First-principles data

formula, space group, system, functional, remark, result
CrSi35C36, P3m1, -, r²SCAN, -, density 3.26 g/cm³; energy above competing phases 29 meV/atom; cohesive energy 6.39 eV/atom
Na2Ta4O11, "R-3c, No. 167", -, r²SCAN, -, net magnetic moment 0.00 μB per atom
AlV4Te8, "F-43m, No. 216", -, r2SCAN+rVV10, -, density 6.08 g/cm³; energy above competing phases 20 meV/atom; cohesive energy 3.89 eV/atom
Cs2Zn3S4, "Ibam, No. 72", (123)-oriented surface, r²SCAN, -, surface energy 0.32 J/m²
Sc5Te4, I4/m, (120) surface, r²SCAN, -, surface energy 0.45 J/m²
BaGeN2, "Pbca, No. 61", -, r²SCAN, -, formation energy -0.63 eV per atom
Sr3Ge2Se7, "P2_1/c, No. 14", sodium substitutional on strontium, "derived from HSE06, and from the study of a defect (r2SCAN+rVV10, against HSE06's band edges, with one trapped carrier's self-interaction removed)", -, distance of the dopant's acceptor level from the nearer band edge 0.62 eV
Ta7Mo5, "Cmmm, No. 65", (201)-oriented surface, r²SCAN, -, surface energy 2.82 J/m²
CsAsSe2, P21/c, -, r2SCAN+rVV10, -, calculated least direct gap 1.81 eV
CoAsP, "P2_1/c, No. 14", (100)-oriented surface, r²SCAN, -, adsorption energy of whole NH3 in r2SCAN -0.83 eV
Ba2SiS4, "P2_1/m, No. 11", (010)-oriented surface, r2SCAN+rVV10, -, surface energy 0.51 J/m²
V-phase Nb4Ni4Si7, -, "(501)-oriented surface, spin-paired calculation", r²SCAN, -, surface energy 2.14 J/m²
AlZr4N3, "P6_3/mmc, No. 194", (10-10)-oriented surface, r²SCAN, "on (10−10), with the saddle 0.13 eV below the gas", barrier to splitting gaseous H2 in r2SCAN 0 eV
Ba2PbO3, "P-1, No. 2", -, r²SCAN, -, calculated band gap 3.00 eV
Ta3Ga2N, P4132, (310) surface, r²SCAN, -, work function 4.16 eV
Sr2NbMoO6, "C2/m, No. 12", -, r2SCAN+rVV10, -, formation energy -2.98 eV per atom
monoclinic Gd2MoO6, -, "neutral molybdenum vacancy, in the molybdenum-rich limit", r²SCAN, -, formation energy 12.03 eV
palmierite-type Sr3V2O8, -, (10-11)-oriented surface, r²SCAN, -, ionization potential 4.96 eV
Cd2SeS, "P3m1, No. 156", -, r2SCAN+rVV10, -, density 5.23 g/cm³; energy above competing phases 8 meV/atom; cohesive energy 2.85 eV/atom
SrMg15Se8S8, "Fmm2, No. 42", -, r2SCANh, -, net magnetic moment 0.00 μB per atom
double perovskite Sr2CuTeO6, -, -, r2SCAN+rVV10, -, density 6.19 g/cm³; energy above competing phases -16 meV/atom; cohesive energy 4.85 eV/atom
VMo5, Cmmm, -, DFT-LDA, -, density 10.03 g/cm³; energy above competing phases -2 meV/atom; states at Fermi level 0.51 per eV per atom
KSr7Mg16O24, "Cm, No. 8", -, PBE0, -, formation energy -2.64 eV per atom
Sr23Ca8AgO32, "P4/mmm, No. 123", -, r²SCAN, -, density 4.71 g/cm³; energy above competing phases 52 meV/atom; cohesive energy 5.27 eV/atom; states at Fermi level 0.06 per eV per atom